PBEsol predicts that K2MnI2Cl4 (space group #139) (remark: doubtful: the cell and its end members may not have kept one structure) has a K2MnCl6–K2MnI6 mixing energy (Fm-3m endmembers as reference) of 14.66 meV/atom.
PBEsol gives K2MnI3Cl3 (space group #42) (remark: doubtful: the cell and its end members may not have kept one structure) a K2MnCl6–K2MnI6 mixing energy (Fm-3m endmembers as reference) of 15.76 meV/atom.